DFT results

Sc-doped tetragonal (P42/nmc) Hf0.5Zr0.5O2 with Sc on 12.5% of cation sites and compensating vacancies on 3.12% of O sites (εxx = εyy = 0% referred to the polar phase's (111) plane, this phase's own lowest-energy orientation, one SQS realization, Hf14Zr14Sc4O62) was studied in r2SCAN+rVV10, where its average Bader charge of Hf equals 2.73 e.
Within r2SCAN+rVV10, polar orthorhombic (Pca21) Hf0.5Zr0.5O2 (εxx = εyy = +3% referred to the polar phase's (101) plane, this phase's own lowest-energy orientation, one SQS realization, Hf16Zr16O64) is found to have an average Bader charge of Hf of 2.74 e, an average Bader charge of Zr of 2.69 e and an average Bader charge of O of -1.36 e.
O-deficient antipolar orthorhombic (Pbca) Hf0.5Zr0.5O2 with 1.56% of the O sites vacant, uncompensated (εxx = εyy = +2% referred to the polar phase's (111) plane, this phase's own lowest-energy orientation, one SQS realization, Hf16Zr16O63) was studied in r2SCAN+rVV10, where its average Bader charge of Hf equals 2.73 e, its average Bader charge of Zr equals 2.62 e and its average Bader charge of O equals -1.36 e.